DFT results

The mean line of the regular Si atoms inside the amorphous SiO2 in a stack of SiO$_{2}$ film on the Si(110) substrate in model 2 was studied in HSE06 ΔSCF (remark: one small model of the interface; the frozen core made Si's shifts 12% too large in test molecules; includes this model's interface dipole), where its core-level shift (CLS) of Si 2p from its mean binding energy at interior sites of the silicon layer equals 3.99 eV.

Within r2SCAN ΔSCF on HSE06 geometries, a Si atom (bonded to 1 O at 1.64 Å and 3 Si at 2.43 to 2.56 Å; 1.5 Å from the defect's centre; 0.1 Å into the Si from the Si/SiO2 interface at the channel's lower face) at an O vacancy (charge 0; 1.3 Å into the amorphous SiO2 from the Si/SiO2 interface at the channel's lower face) in a stack of film of HfO$_{2}$ on SiO$_{2}$-covered Si(001) (remark: atoms' shifts narrowly missed their lab check; one small model of the interface; the frozen core made Si's shifts 12% too large in test molecules) is found to have a Si 2p core-level shift relative to the same atom in the defect-free structure of -0.60 eV.

Within HSE06 ΔSCF, a Si atom (bonded to 4 O at 1.59 to 1.63 Å; 5.5 Å into the amorphous SiO2 from the interface at the C face (000-1) of 4H-SiC) in a stack of SiO$_{2}$/4H-SiC (polar faces, model 2) (remark: atoms' shifts narrowly missed their lab check; one small model of the interface; the frozen core made Si's shifts 12% too large in test molecules; includes this model's interface dipole) is found to have a Si 2p binding energy shift relative to the average inside the 4H-SiC of 2.69 eV.

Within PBEsol ΔSCF on r2SCAN geometries, a vacancy of O next to a vacancy of O in HfSiO4 (I41/amd) (charge 0, atom: Si with 2 O at 1.70 Å, 1.5 Å from the defect) (remark: such values missed their lab check; the frozen core may make Si's shifts 10 to 20% too large) is found to have a Si 2p core-level shift relative to the perfect crystal of -1.73 eV.